Simulation summary

the reaction Sc(Me-amd)3* → Sc(CH3NC(CH3)NCH2)(Me-amd)2* + H* on Al/Sc-terminated Al3Sc(111) precovered with 6.9 H per nm², 2.03 nm² cell, Me-amd: N,N'-dimethylacetamidinate by harmonic transition-state theory on RPBE//rev-vdW-DF2 (remark: the layer rearranges into a higher form than its reference, and a lower one may exist; the search may have missed a lower arrangement of the layer; may be too fast, as any rise to the separated fragments isn't counted) -> base-10 logarithm of the reaction probability per incident gas molecule at 300 °C, if not blocked by the layer -30.0
RhCl(PF3)2(ads) → RhCl(PF3)(ads) + PF3(ads) on Cl-covered Rh(211), initial Cl coverage 5.6 atoms nm⁻², in-plane cell area 1.78 nm² by harmonic transition-state theory on optB88-vdW//rev-vdW-DF2 (remark: the same calculation in rev-vdW-DF2 missed its lab check on clean surfaces' barriers; may be too fast, as any rise to the separated fragments isn't counted) -> base-10 logarithm of the reaction probability per incident gas molecule at 300 °C, if not blocked by the layer 0.0
CH3OH(ads) → CH3(ads) + OH(ads) on Br-covered Mo(321), initial Br coverage 6.3 atoms nm⁻², in-plane cell area 1.11 nm² by harmonic transition-state theory on optB88-vdW//rev-vdW-DF2 (remark: the same calculation in rev-vdW-DF2 missed its lab check on clean surfaces' barriers; a structure isn't fully relaxed; the layer rearranges into a higher form than its reference, and a lower one may exist; a lower path, on which other bonds change too, may exist; any barrier to entering the layer is left out) -> base-10 logarithm of the reaction probability per incident gas molecule at 300 °C, if not blocked by the layer -2.9
SiHCl3* dissociating to SiHCl2* + Cl* on Ni/Si-terminated NiSi(111) at 0.6 iPr-dad/nm², 1.54 nm² cell, iPr-dad: 1,4-diisopropyl-1,4-diazabutadiene by harmonic transition-state theory on r2SCAN+rVV10//rev-vdW-DF2 (remark: the same calculation in rev-vdW-DF2 missed its lab check on clean surfaces' barriers; the path may rise further; any barrier to entering the layer is left out; only an estimate, as no saddle converged) -> base-10 logarithm of the reaction probability per incident gas molecule at 300 °C, if not blocked by the layer -1.6
the reaction (CH3)3CNH2* → CH3C(CH2)(CH3)NH2* + H* on Ir(111) precovered with 6.8 Cl per nm², 1.03 nm² cell by harmonic transition-state theory on RPBE//rev-vdW-DF2 (remark: any barrier to entering the layer is left out; may be too fast, as any rise to the separated fragments isn't counted) -> base-10 logarithm of the reaction probability per incident gas molecule at 300 °C, if not blocked by the layer -15.7
step HCHO* → HCO* + H* on DMPD-precovered Ru(0001) (1.3 DMPD/nm²), 1.59 nm² cell, dmpd: 2,4-dimethylpentadienyl by harmonic transition-state theory on RPBE//rev-vdW-DF2 (remark: any barrier to entering the layer is left out) -> base-10 logarithm of the reaction probability per incident gas molecule at 300 °C, if not blocked by the layer -0.5
the reaction Si3H8* → SiH3SiH2SiH2* + H* on Si-terminated C54-TiSi2(111) precovered with 3.7 N(CH3)2 per nm², 1.36 nm² cell by harmonic transition-state theory on r2SCAN+rVV10//rev-vdW-DF2 (remark: the same calculation in rev-vdW-DF2 missed its lab check on clean surfaces' barriers; the surface itself rearranges; the layer rearranges into a higher form than its reference, and a lower one may exist; any barrier to entering the layer is left out) -> base-10 logarithm of the reaction probability per incident gas molecule at 300 °C, if not blocked by the layer -10.7
reaction SiH3N(CH3)2* → N(CH3)2* + SiH3* on Ni-terminated δ-Ni2Si(100) (axes b < a < c) precovered with 2.9 CH2CHCH2 per nm², in-plane cell area 1.05 nm² by harmonic transition-state theory on r2SCAN+rVV10//rev-vdW-DF2 (remark: the same calculation in rev-vdW-DF2 missed its lab check on clean surfaces' barriers; the barrier may be too high, as the path starts above the reactants' lowest state; the layer rearranges into a higher form than its reference, and a lower one may exist; may be too fast, as any rise to the separated fragments isn't counted) -> base-10 logarithm of the reaction probability per incident gas molecule at 300 °C, if not blocked by the layer -1.1